- MnCl3 (R-3): r2SCAN+rVV10 V/N 22.6 A^3/atom
- Sn5CdO6, 2D form, -0.8% biaxial strain in its plane: SevenNet-0 (machine-learned potential) total energy per atom referenced to zero strain 0.922 meV atom⁻¹, mean in-plane stress (σ_xx + σ_yy)/2 (negative in compression) -0.482 N/m
- TbNaS2 (R-3m): rMS-RPBEl (remark: doubtful: the cells may be in different spin or electronic states, so their differences needn't come from the stated change) computed VBM–CBM gap 0.00 eV
- MoS2 (P-6m2), +3% biaxial strain in the (0001) plane: PBEsol+DMFT largest long-lived d-shell local moment in the paramagnetic state 0.073 μB, largest unscreened (instantaneous) d-shell local moment 1.731 μB
- ZrPbO3 (R-3), +1.5% uniaxial strain along [0001], other dimensions held: r2SCAN computed VBM–CBM gap 3.32 eV
- VSTe (I212121), on the lattice of SnSTe: HSE06 max. atomic spin moment m_s 1.546 μB
- Fe6CGe2 (P-62m): HSE06 (remark: doubtful: the cell isn't fully relaxed) V/N 12.4 A^3/atom
- Os4Sr2GeP3 (Amm2), at 3 GPa: PBEsol V/N 17.3 A^3/atom